Within r2SCAN, an O atom (bonded to 3 In; 3.23 Å from the defect) at an O vacancy holding one H (charge -1; as H on metal; the missing O was bonded to 3 In; nearest metals In at 2.1 Å, In at 2.2 Å, In at 2.3 Å, In at 2.6 Å and In at 3.6 Å) in a-InGaZnO (In:Ga:Zn = 10:1:1) (remark: such values missed their lab check; a learned potential made the glass; it may ionize in a larger cell; metals trap two of the electrons, and in HSE06 such forms are almost never as stable as charge +1) is found to have a ¹⁷O quadrupolar coupling constant C_Q of 3.76 MHz and a quadrupole asymmetry parameter η of 0.57.
An O atom (bonded to 1 In, 1 Ga and 1 Zn; 2.95 Å from the defect) at interstitial H (charge -1; as H on metal; nearest metals In at 1.8 Å, In at 2.0 Å, Zn at 3.0 Å, Zn at 3.0 Å and Zn at 3.2 Å) in a-InGaZnO (In:Ga:Zn = 1:1:4) was studied in LAK on r²SCAN geometries (remark: such values missed their lab check; a learned potential made the glass; usually not the lowest form at this charge; includes a lasting rearrangement of the glass), where its ¹⁷O quadrupolar coupling constant C_Q equals 4.71 MHz.